DFT results

Hf2WPd in No. 123 / LDA+SOC / DOS within ~0.2 eV of E_F 0.687 states/eV per atom / ⟨v_F⟩ 3.916 10⁵ m/s
La2Ru4ZnSn3 in No. 115, constrained to the La2Ru4ZnGe3 lattice / r²SCAN / DOS within ~0.2 eV of E_F 0.431 states/eV per atom